[MACE-MPA-0 (machine-learned potential)] triclinic Mg2Zn4S5Se (P1): formation enthalpy = -0.99 eV/atom
[DFT-PBEsol] L10 VIr (P4/mmm), magnesium-on-vanadium substitution, 1-in-16 replacement: substitutional energy = 0.83 eV
[rev-vdW-DF2] Cs4Rb2SbBi (P-6m2), Ba substituting for Cs (next to 1 Bi, 4 Cs, 3 Rb and 3 Sb), 1 in 16 (remark: doubtful: it includes the strain energy of another functional's geometry): substitutional energy = -0.10 eV
[hybrid DFT (HSE06)] MnBiSe2I (C2/m), Hf substituting for Bi, 1 in 6 (remark: not the ground state): calculated largest gap near E_F = 1.429 eV, total magnetic moment per cell = 29 μB, largest local spin magnetic moment μ_spin = 4.560 μB
[hybrid DFT (HSE06)] TlNbOBr4 (C2): calculated smallest valence-to-conduction band gap at the same k-point = 2.120 eV
[MS0] rhombohedral ordered MgS0.5Te0.5 (R3m), neutral vacancy on the magnesium sublattice (next to 1 S and 3 Te), 64-site supercell, all Δμ = 0 relative to the elemental phases (remark: doubtful: it includes the strain energy of another functional's geometry): defect formation energy = 3.71 eV
[DFT (r2SCAN)] tetragonal MgZrNi2Bi2 (I-42d), (110)-oriented surface, film 6.6 angstroms in thickness: vacuum work function = 3.97 eV
[DFT-PBEsol] monoclinic ordered Ba0.75Sr0.25PtIn2 (Cm): mean interatomic distance between barium and its 13 nearest neighbouring atoms = 3.512 Å, mean interatomic distance between strontium and its 13 nearest neighbouring atoms = 3.486 Å